1. CoNi2Cu2Al5 (space group P4mm): DFT-PBEsol lowest q = 0 optical phonon frequency ν_opt (minus sign if imaginary) 92.92 cm^-1
2. Pt5Al (space group P-62m): DFT-PBEsol lowest q = 0 optical phonon frequency ν_opt (minus sign if imaginary) 69.95 cm^-1
3. ScSeCl (space group Pmmn): PET-MAD-S 1.6+D3(BJ) (machine-learned potential) lowest q = 0 optical phonon frequency ν_opt (minus sign if imaginary) 83.74 cm^-1
4. ScPtPdIn (space group F-43m): MACE-MPA-0 (machine-learned potential) lowest q = 0 optical phonon frequency ν_opt (minus sign if imaginary) 76.71 cm^-1